DFT results

Calculations on gaseous RhH(chd)⁺ (doublet, rearranged, cation of: (1,3-cyclohexadiene)hydridorhodium) with ωB97X-D3(BJ) yield a shortest rhodium–hydrogen distance of 2.752 Å and a shortest rhodium–carbon distance of 2.096 Å.